Simulation summary

| formula | symmetry | method | cell volume per atom [Å³/atom] |
|---|---|---|---|
| Fe4PtPd intermetallic | P2/m, monoclinic | GGA-PBEsol | 12.7 |
| YRh2Zn4 | P42/mnm | r²SCAN | 16.2 |
| Ta3Mo intermetallic | Pmma, orthorhombic | PET-OMAD-S (machine-learned potential) | 17.0 |
| manganese iron cobalt arsenide (MnFeCo2As2) | Pmc21, orthorhombic | GGA-PBEsol | 12.1 |
| cadmium mercury sulfide (Cd2HgS3) | Cmc21, orthorhombic | GGA-PBEsol | 24.9 |
| Si3C | P-6m2 | GGA-PBEsol | 14.9 |
| magnesium cobalt arsenide (MgCoAs) | Pnma, orthorhombic | GGA-PBEsol | 14.3 |
| NiIrCu12 intermetallic | P-1, triclinic | r²SCAN | 11.6 |